We ran r2SCAN+rVV10 on a surface Ni atom (bonded to 6 Al and 4 Ni, and to I of the adsorbate; 0.2 Å below the adsorbate-free surface's top heavy atom; one of 6 alike) beside reacted SiI4 (split into Si (on Al and Ni) and 4 × I (on Al and Ni)) on bare NiAl(110) (coverage 1.08 per nm²) (remark: other products may be lower) and found that its smallest bond length d(Ni–Al) is 2.38 Å, its Ni-Al bond length (max) is 2.52 Å, its minimum bond distance r_min(Ni–Ni) is 2.74 Å, its longest Ni–Ni bond length is 2.94 Å and its surface–adsorbate Ni–I bond length is 2.60 Å.